Calculations on CdZn3Se3Te (Cm) with MS-B86bl yield a theoretical E_gap of 0.62 eV.